First-principles data

Calculations on the interface of Si0.46875Ge0.46875Sn0.0625 with Ge0.84375Si0.15625 (substrate: Ge(001)) with HSE06 + SOC yield a conduction band offset (second layer relative to the first layer) of 0.236 eV, a valence band offset (first layer relative to the second layer) of -0.169 eV, a calculated band gap of the first layer of 0.776 eV and a calculated band gap of the second layer of 0.844 eV.
Calculations on the interface of GaSb with In0.875Al0.125As0.4375Sb0.5625 (substrate: GaSb(001)) with HSE06 + SOC yield a conduction band offset (second layer relative to the first layer) of -0.435 eV, a valence band offset (first layer relative to the second layer) of 0.102 eV, a calculated band gap of the first layer of 0.589 eV and a calculated band gap of the second layer of 0.256 eV.
With HSE06 + SOC, we obtain for the interface of Ga0.875Al0.125As with Al0.125Ga0.875As0.1875P0.8125 (substrate: GaAs(001)) a conduction band offset (second layer relative to the first layer) of 0.0199 eV, a valence band offset (first layer relative to the second layer) of 0.221 eV, a calculated band gap of the first layer of 1.44 eV and a calculated band gap of the second layer of 1.68 eV.
Calculations on the interface of In0.1875Al0.0625Ga0.75As with In0.125Al0.6875Ga0.1875As0.75Sb0.25 (substrate: GaAs(001)) with HSE06 + SOC yield a conduction band offset (second layer relative to the first layer) of 0.327 eV, a valence band offset (first layer relative to the second layer) of -0.111 eV, a calculated band gap of the first layer of 1.12 eV and a calculated band gap of the second layer of 1.34 eV.
Calculations on the interface of Ga0.1875In0.8125As with In0.8125Ga0.1875As0.875Sb0.125 (substrate: In0.875Al0.125As(001)) with HSE06 + SOC yield a conduction band offset (second layer relative to the first layer) of 0.000528 eV, a valence band offset (first layer relative to the second layer) of -0.132 eV, a calculated band gap of the first layer of 0.351 eV and a calculated band gap of the second layer of 0.219 eV.
With HSE06 + SOC, we obtain for Hg0.5Mg0.5Se0.9375Te0.0625/In0.375Al0.625As0.1875Sb0.8125 on InAs(110) (remark: this method failed a lab check: barrier for electrons) a conduction band offset (second layer relative to the first layer) of 0.968 eV.
Calculations on the interface of CdTe with Mg0.875Cd0.125Te (substrate: CdTe(110)) with HSE06 + SOC yield a conduction band offset (second layer relative to the first layer) of 0.773 eV, a valence band offset (first layer relative to the second layer) of 0.569 eV, a calculated band gap of the first layer of 1.27 eV and a calculated band gap of the second layer of 2.61 eV.
With HSE06 + SOC, we obtain for the interface of Ge with Sn0.09375Si0.90625 (substrate: Ge(110)) a conduction band offset (second layer relative to the first layer) of -0.357 eV, a valence band offset (first layer relative to the second layer) of 0.432 eV, a calculated band gap of the first layer of 0.716 eV and a calculated band gap of the second layer of 0.791 eV.
With HSE06 + SOC, we obtain for the interface of Ga0.75In0.25N with In0.0625Al0.3125Ga0.625N (substrate: Al0.0625Ga0.9375N(10−10)) a conduction band offset (second layer relative to the first layer) of 0.767 eV, a calculated band gap of the first layer of 2.44 eV and a calculated band gap of the second layer of 3.47 eV.
Calculations on the interface of Ga0.125In0.875P with GaAs (substrate: GaAs(001)) with HSE06 + SOC yield a conduction band offset (second layer relative to the first layer) of 0.134 eV, a valence band offset (first layer relative to the second layer) of -0.322 eV, a calculated band gap of the first layer of 1.49 eV and a calculated band gap of the second layer of 1.30 eV.
With HSE06 + SOC, we obtain for the interface of Ge0.625Si0.375 with Ge0.875Si0.125 (substrate: Ge(001)) a conduction band offset (second layer relative to the first layer) of 0.234 eV, a valence band offset (first layer relative to the second layer) of -0.142 eV, a calculated band gap of the first layer of 0.719 eV and a calculated band gap of the second layer of 0.811 eV.
With a dielectric-dependent hybrid + SOC, we obtain for the interface of AgNbO3 with Bi0.5La0.5ScO3 (substrate: PbHf0.75Ge0.25O3(001)) (remark: this method failed a lab check: barrier for electrons) a conduction band offset (second layer relative to the first layer) of 1.63 eV.
Calculations on the interface of BiGaO3 with KTaO3 (substrate: KTaO3(001)) with a dielectric-dependent hybrid + SOC (remark: this method failed a lab check: barrier for electrons) yield a conduction band offset (second layer relative to the first layer) of -0.169 eV.
Calculations on the interface of Sn0.125Ge0.875 with Ge (substrate: Ge0.9Sn0.1(001)) with HSE06 + SOC yield a conduction band offset (second layer relative to the first layer) of 0.137 eV, a valence band offset (first layer relative to the second layer) of 0.0670 eV, a calculated band gap of the first layer of 0.280 eV and a calculated band gap of the second layer of 0.484 eV.
With HSE06 + SOC, we obtain for the interface of Ge0.75Si0.25 with Ge0.53125Si0.46875 (substrate: Si(110)) a conduction band offset (second layer relative to the first layer) of -0.00248 eV, a valence band offset (first layer relative to the second layer) of 0.238 eV, a calculated band gap of the first layer of 0.428 eV and a calculated band gap of the second layer of 0.663 eV.
With a dielectric-dependent hybrid + SOC, we obtain for the interface of SrSnO3 with BiGaO3 (substrate: KSbO3(001)) (remark: this method failed a lab check: barrier for electrons) a conduction band offset (second layer relative to the first layer) of 0.203 eV.
With HSE06 + SOC, we obtain for the interface of Ge with Mg0.8125Cd0.1875S (substrate: Ge(110)) (remark: this method failed a lab check: barrier for electrons) a conduction band offset (second layer relative to the first layer) of 0.309 eV.
With HSE06 + SOC, we obtain for the interface of AlSb0.4375As0.5625 with GaSb0.0625As0.9375 (substrate: GaSb0.0625As0.9375(001)) a conduction band offset (second layer relative to the first layer) of -0.168 eV, a valence band offset (first layer relative to the second layer) of 0.0612 eV, a calculated band gap of the first layer of 1.21 eV and a calculated band gap of the second layer of 1.11 eV.
With HSE06 + SOC, we obtain for the interface of In0.1875Al0.25Ga0.5625As with Al0.75Ga0.25As0.125P0.875 (substrate: GaAs(001)) a conduction band offset (second layer relative to the first layer) of -0.220 eV, a valence band offset (first layer relative to the second layer) of 0.631 eV, a calculated band gap of the first layer of 1.43 eV and a calculated band gap of the second layer of 1.84 eV.
Calculations on the interface of In0.5625Al0.1875Ga0.25As with In0.4375Ga0.5625As0.4375Sb0.5625 (substrate: InAs(110)) with HSE06 + SOC yield a conduction band offset (second layer relative to the first layer) of 0.331 eV, a valence band offset (first layer relative to the second layer) of -0.399 eV, a calculated band gap of the first layer of 0.375 eV and a calculated band gap of the second layer of 0.308 eV.
With HSE06 + SOC, we obtain for the interface of In0.4375Al0.375Ga0.1875As with GaSb0.3125As0.6875 (substrate: InP(001)) a conduction band offset (second layer relative to the first layer) of -0.0388 eV, a valence band offset (first layer relative to the second layer) of -0.533 eV, a calculated band gap of the first layer of 1.20 eV and a calculated band gap of the second layer of 0.628 eV.
With a dielectric-dependent hybrid + SOC, we obtain for the interface of CaHfO3 with Ba0.5Ca0.5Sn0.75Ti0.25O3 (substrate: Ba0.5Ca0.5Sn0.75Ti0.25O3(001)) (remark: this method failed a lab check: barrier for electrons) a conduction band offset (second layer relative to the first layer) of -1.84 eV.
Calculations on the interface of Ga0.5In0.5Sb with In0.125Al0.875As0.5Sb0.5 (substrate: GaSb(001)) with HSE06 + SOC yield a conduction band offset (second layer relative to the first layer) of 0.336 eV, a valence band offset (first layer relative to the second layer) of 0.729 eV, a calculated band gap of the first layer of 0.328 eV and a calculated band gap of the second layer of 1.39 eV.
With HSE06 + SOC, we obtain for Zn0.0625Cd0.9375Se/Cd0.5Mg0.5Se on Zn0.125Cd0.875Se(001) a conduction band offset (second layer relative to the first layer) of 0.543 eV, a valence band offset (first layer relative to the second layer) of 0.385 eV, a calculated band gap of the first layer of 1.41 eV and a calculated band gap of the second layer of 2.34 eV.